DFT results

- TiRhAs (space group P31m), neutral As vacancy (next to 6 Rh and 3 Ti), 27-atom cell: r2SCAN mean outward shift of the defect site's first shell of neighbours -0.237 Å, largest shift of a host atom 0.382 Å